Computed values

α-quartz SiO2(0001) with 9.7 geminal silanols per nm², band of the antisymmetric Si-O stretch of O bonded to two Si (one mode per cell) at the reacting site after the step O-H* + SiMe3(NMe2) → O-SiMe3* + HNMe2, 1.4 nm² cell; GGA-PBEsol (remark: not checked against measurements; the product may have lower forms; rough, from few k-points); I<sub>IR</sub> per cell (in-plane, x + y) 120 km/mol